DFT results

DFT-PBEsol predicts that Be₃SeTe₄Zn₂ (No. 160) (uniaxial strain ∥ [11-20]: -1.5%) has a mean atomic volume of 23.0 Å³/atom.
DFT (r2SCAN) predicts that Hf4PdPt3Ge4 (P-43m) has a mean atomic volume of 19.2 Å³/atom.